First-principles data

* cubic TiLaO3: DFT-PBEsol density of states within about 0.2 eV of the Fermi energy 0.396 states/eV per atom
* titanium palladium nickel silicide Ti5Pd2NiSi8 (space group No. 6), -1% (001) biaxial strain: DFT (r2SCAN) V/N 14.2 Å3/atom
* TeSe (space group P1): HSE06+D3 (remark: doubtful: the step to a band edge, which was taken from another method's bands, may not hold here) theoretical minimum direct band gap 1.556 eV [experimental value: Se0.5Te0.5 (alloy, P3121): optical gap = 0.75 eV (approximate, nominal composition, optical absorption)]
* pyrite-type stannic oxide (space group No. 205): HSE12s theoretical minimum direct band gap 3.171 eV [experimental value: SnO2 (P42/mnm): band gap = 3.5 eV (n-type electrode)]